Computed values

- initially bare TiN(100), after 11.2 exchanges per nm² of N for 2 O, one impact of a neutral 25 eV Ar atom, incident along the normal, on a line that passes 1.72 Å from O 0.4 Å above the top and 1.61 Å from O 0.2 Å above the top, slab at 0 K: r²SCAN molecular dynamics (remark: not checked against measurements; one trajectory, not a mean) Ar kinetic energy after reflection 2.71 eV, scattered Ar energy normalized to its incident energy 10.8 %, angle between the outgoing direction of the reflected Ar and the surface normal 14 °, angle between the incident and final velocities of the scattered Ar 166 °